Calculations on Cd2P2O7·2H2O in #2 with r²SCAN yield an energy separation between the two highest valence bands of 0.01 eV. Calculations on Sc3MgRh2 in #123 with r²SCAN yield a d_NN(Sc–Rh) of 2.75 Å and a d_NN(Sc–Mg) of 3.19 Å. Calculations on Pd3GaSb in #11 with r²SCAN yield an ε_2 at 0.5 eV excluding the intraband (Drude) term of 65, an ε_2 at 0.75 eV excluding the intraband (Drude) term of 47, an ε_2 at 1 eV excluding the intraband (Drude) term of 37, an ε_2 at 1.25 eV excluding the intraband (Drude) term of 30, an ε_2 at 1.5 eV excluding the intraband (Drude) term of 26 and an ε_2 at 2 eV excluding the intraband (Drude) term of 17. With r²SCAN, we obtain for YbAuGaAl2 in #107 a mean Bader charge on ytterbium atoms of 1.46 e, a mean Bader charge on gold atoms of -2.65 e, a mean Bader charge on gallium atoms of -1.70 e and a mean Bader charge on aluminum atoms of 1.44 e. Calculations on TbErCF2 in #156 with r²SCAN yield a conduction-band effective mass parallel to the ab plane of 0.47 m_0 and an effective mass of electrons along the crystallographic c axis of 0.86 m_0. With r²SCAN, we obtain for V5Mo4 in #139 an E_form of -0.11 eV per atom. With r2SCAN+rVV10, we obtain for SiBiP in Pc a Fermi-level DOS including spin-orbit effects of 0.15 per eV per atom. Calculations on V4Mn2Zn3C3 in #15 with r²SCAN yield an E_form of -0.31 eV per atom. Calculations on TlPb2PuBr8 in #10 with r2SCAN+rVV10 yield a Pu atomic magnetic moment μ(Pu) of 4.80 Bohr magnetons. With r2SCAN+rVV10, we obtain for K3Sc2AlSe6 in #12 an atomic volume of 25.0 Å³/atom. With r2SCAN with spin–orbit coupling, we obtain for Sc3SeBr4Cl3 in #156 a spin-splitting energy ΔE (VB) of 8 meV and a spin splitting of the conduction band of 0.00 meV. Calculations on spinel cadmium chromium sulfide with r²SCAN yield a K_0 of 89 GPa. Calculations on Y3Zn2 in #127 with r²SCAN yield an Y 4d orbital occupancy per atom of 2.3, a centre of gravity of the occupied Y 4d states with respect to the Fermi energy of -1.23 eV, a Zn 3d orbital occupancy per atom of 9.9 and a centre of gravity of the occupied Zn 3d states with respect to the Fermi energy of -7.10 eV. Calculations on BaRu(BO3)2 in #148 with r²SCAN yield a zz component of the Ba electric-field-gradient tensor in its principal axis system of -4.67 ×10²¹ V/m², an EFG asymmetry (Ba) of 0.00, an absolute value of the nuclear quadrupole coupling constant of barium of 26.6 MHz, a Ba NQR frequency ν_NQR (highest line) of 13.3 MHz, a zz component of the Ru electric-field-gradient tensor in its principal axis system of -21.0 ×10²¹ V/m² and an EFG asymmetry (Ru) of 0.00. With r2SCAN+rVV10, we obtain for Na2RuBr6 in #14 a magnetic moment per atom of 0.00 μB/atom. With r²SCAN, we obtain for TlAlW2O8 in #164 a zz component of the W electric-field-gradient tensor in its principal axis system of 4.98 ×10²¹ V/m² and an EFG asymmetry (W) of 0.00. Calculations on La8CoIr2 in #12 with r²SCAN yield a σ_abs/V for a small spherical nanoparticle in water at λ = 400–700 nm of 21 μm²/μm³ and a σ_abs/V for a small spherical nanoparticle in water at λ = 700–1350 nm of 4.8 μm²/μm³. Calculations on CaLa2Zn4Si4 in #71 with r²SCAN yield an unscreened Drude plasma energy of 2.58 eV, a smallest principal value of unscreened ħω_p of 1.89 eV, a position of the lowest plasmon resonance of 14.05 eV, a solar absorptance at zero transmittance of 50 %, a visible transmittance T_vis at a film thickness of 10 nm of 20 % and a hyperbolic bandwidth of 0.00 eV. Calculations on C16H13N3O5S in #2 with r2SCAN+rVV10 yield a ⟨V_Bader⟩(C) of 10.1 Å3, a ⟨V_Bader⟩(H) of 5.6 Å3, a ⟨V_Bader⟩(O) of 17.2 Å3, a ⟨V_Bader⟩(N) of 12.1 Å3 and a ⟨V_Bader⟩(S) of 4.9 Å3. Calculations on Ca8Mg2In in Imm2 with r²SCAN yield a zz component of the Mg electric-field-gradient tensor in its principal axis system of -0.64 ×10²¹ V/m², an EFG asymmetry (Mg) of 0.22, an absolute value of the nuclear quadrupole coupling constant of magnesium of 3.09 MHz, a Mg NQR frequency ν_NQR (highest line) of 0.917 MHz, a zz component of the In electric-field-gradient tensor in its principal axis system of -7.51 ×10²¹ V/m² and an EFG asymmetry (In) of 0.11. With r²SCAN, we obtain for Ce2PtIn8 in #123 a log-log slope of magnetic moment versus volume of 0.68 and a modulus of hydrostatic compression of 65.6 GPa. With r²SCAN, we obtain for K2BaTa2O7 in I4/mmm a m_e* of 0.48 m_0. Calculations on YMg2Al2 in #139 with r²SCAN yield a plasma frequency of 4.40 eV, an rms band velocity at the Fermi level of 7.29 ×10⁵ m/s, a λ × ρ_0 of 19.7 ×10⁻¹⁶ Ω m², an ω_p,min of 4.36 eV, a largest principal plasma frequency of 4.42 eV and a resistivity–mean free path product along the best axis of 18.9 ×10⁻¹⁶ Ω m². With r²SCAN, we obtain for CaTm2S4 in #62 (remark: 4f levels left out) a first-order pressure coefficient of the electronic gap of -47.2 meV/GPa, a calculated ∂E_g/∂(ln V) of 3.34 eV, a calculated a_V (lowest direct gap) of 3.34 eV and a modulus of hydrostatic compression of 70.7 GPa. With r2SCAN+rVV10, we obtain for KSn(C2O4)F in P21/c a K/G of 1.77, a compressional wave velocity of 3.27 km/s, a transverse wave speed c_T of 1.86 km/s, a Debye velocity of 2.07 km/s, a Debye temperature θ_D of 253 K and a minimum lattice contribution to the thermal conductivity of 0.66 W/mK. With r2SCAN+rVV10, we obtain for LaCuSnSe3 in #11 an E_form of -1.13 eV per atom. Calculations on Nd(HCO2)3 (neodymium formate) in #160 with r2SCAN shifted to the HSE06 gap yield a static refractive index n(0) of 1.70, a high-frequency dielectric constant of 2.88, an index of refraction at 589 nm of 1.72, a Δn(λ → ∞) of 0.016, a Δn(589 nm) of 0.019 and a V_d of 53. Calculations on Ba3ScTe2O9 in #164 with r²SCAN yield a Te 5p orbital occupancy per atom of 1.6, a centre of gravity of the occupied Te 5p states with respect to the Fermi energy of -7.14 eV, an O 2p orbital occupancy per atom of 5.0 and a centre of gravity of the occupied O 2p states with respect to the Fermi energy of -4.40 eV. With r2SCAN+rVV10, we obtain for MgSe (magnesium selenide) in #176 an atomic volume of 31.4 Å³/atom. Calculations on C7H8N6O2S in #2 with r2SCAN+rVV10 yield a hole mass along the a-axis of 5.3 m_0 and a hole effective mass m_h* at 12° from [010] of 22 m_0. Calculations on ScMnCu4In2 in P4/mmm with r²SCAN yield an In 5s orbital occupancy per atom of 1.3, a centre of gravity of the occupied In 5s states with respect to the Fermi energy of -6.51 eV, an In 5p orbital occupancy per atom of 3.0 and a centre of gravity of the occupied In 5p states with respect to the Fermi energy of -3.19 eV. Calculations on Ti3V2W(PO4)6 in #146 with r2SCAN+U yield a zz component of the W electric-field-gradient tensor in its principal axis system of 3.60 ×10²¹ V/m² and an EFG asymmetry (W) of 0.00.